[DFT (r2SCAN)] Sc2Ge2O7 in Fd-3m: electron density-of-states effective mass = 7.1 m_e, effective density of states for electrons at T = 300 K = 4.7e+20 cm^-3, splitting between the lowest and second-lowest conduction bands = 0.00 eV, hole effective mass = 2.3 m_e, density-of-states mass m_d* for holes = 11 m_e, effective density of states in the valence band at 300 K = 8.7e+20 cm^-3
[DFT (r2SCAN)] Ag2BrF2 in Immm: Ag–F nearest-neighbor distance = 2.27 Å, Ag–Br nearest-neighbor distance = 2.64 Å
[r2SCAN+U] Na₅Ca₂Fe₃(PO₄)₆ in P1: energy above the hull (EAH) = 0.0 meV/atom, density = 3.37 g/cm^3
[r2SCAN+U] Mg₂CoO₄ in Fd3̄m: average QTAIM charge of Mg = 1.75 e, average QTAIM charge of Co = 1.82 e, average QTAIM charge of O = -1.33 e
[DFT (r2SCAN)] La₂IrAu₃Ge₄ in P4mm: computed bandgap energy = 0.00 eV
[DFT (r2SCAN)] ordered Sr₀.₃₇₅Ca₀.₆₂₅ in Cmmm: density = 2.01 g/cm^3
[hybrid DFT (HSE06)] Sc₃AlO₆ in R3̄: computed bandgap energy = 6.29 eV
[DFT (r2SCAN)] ScMg₅In₂ in Amm2 (remark: metallic, and in good metals electrons carry most of the heat): bulk-to-shear modulus ratio = 2.64, longitudinal speed of sound = 4.49 km/s, shear wave velocity = 2.25 km/s, mean sound speed = 2.53 km/s, Debye temperature = 268 K, theoretical minimum κ_L = 0.64 W/m-K
[r2SCAN+rVV10] Cs₂RbTl₃I₆ in C2/m: Cs 5p PDOS per atom integrated over occupied states = 6.0, occupied Cs 5p band center relative to the valence band maximum = -7.37 eV, Rb 4p PDOS per atom integrated over occupied states = 6.0, occupied Rb 4p band center relative to the valence band maximum = -9.98 eV, Tl 6s PDOS per atom integrated over occupied states = 2.0, occupied Tl 6s band center relative to the valence band maximum = -3.62 eV
[DFT (r2SCAN)] Zr₁₀Si₃Sb₃ in P6̄2m: ε″ (interband, 0.5 eV) = 57, ε″ (interband, 0.75 eV) = 41, ε″ (interband, 1 eV) = 28, ε″ (interband, 1.25 eV) = 25, ε″ (interband, 1.5 eV) = 26, ε″ (interband, 2 eV) = 18
[DFT (r2SCAN)] Ti₈ZnBi₂ in C2/m: E_f = -0.12 eV atom⁻¹
[DFT (r2SCAN)] Sr2Pt7ZnP3 in I-4m2: average QTAIM charge of Sr = 1.41 e, average QTAIM charge of Pt = -0.46 e, average QTAIM charge of Zn = 0.79 e, average QTAIM charge of P = -0.14 e
[r2SCAN+rVV10] Ge₄P₃ in R3̄m (remark: metallic, and in good metals electrons carry most of the heat): bulk-to-shear modulus ratio = 1.59, longitudinal speed of sound = 5.01 km/s, shear wave velocity = 2.93 km/s, mean sound speed = 3.25 km/s, Debye temperature = 370 K, theoretical minimum κ_L = 0.88 W/m-K
[DFT (r2SCAN)] Ca12MgPd5 in Immm: closest Pd–Pd contact distance = 2.79 Å, Ca–Pd nearest-neighbor distance = 2.85 Å, Ca–Mg nearest-neighbor distance = 3.52 Å
[DFT (r2SCAN)] Am₃Si₆N₁₁ in P4bm: volume magnetization μ_0M = 0.86 T
[r2SCAN+rVV10] La₃GdO in Pm3̄m: Gd 4f PDOS per atom integrated over occupied states = 7.0, centroid of the occupied Gd 4f PDOS (E_F = 0) = -5.40 eV, O 2p PDOS per atom integrated over occupied states = 4.7, centroid of the occupied O 2p PDOS (E_F = 0) = -4.81 eV